Calculated properties

DFT-HSE06 run on ZnO, Li-Ag pair (Li_{Zn}–Ag_{Zn}), Q = -1, S = 1/2, point group ~Cs finished: total spin-up minus spin-down population of the Ag atoms = 0.43 electrons, total spin-up minus spin-down population of the Li atoms = 0.00 electrons, total spin-up minus spin-down population of the O atoms = 0.55 electrons, total spin-up minus spin-down population of the Zn atoms = 0.01 electrons